Simulation summary

Compound & System & Functional & Remark & Mean position of the majority-spin V d resonance in the conduction band with respect to the valence band top [eV] & Bottom of the majority-spin V d level in the conduction band, above the valence band edge [eV] & Upper band edge of the majority-channel V d states in the conduction band relative to the VBM [eV] & Percent occupancy of the majority-spin V d resonant level in the conduction band [%] & V character of the majority spin V d-derived conduction-band level [%] \\
\hline
4H-SiC (P63mc) with V on 1.56% of the Si sites (7.6×10²⁰ cm⁻³) & periodic array of neutral dopants, site beside 4 C (quasi-cubic), at the undoped r2SCAN lattice, site symmetry m, no spin-orbit coupling & LAK on r²SCAN geometries & not checked against measurements; another form is close in energy, and other methods may prefer it & 3.08 & 2.75 & 3.92 & 0.0 & 55 \\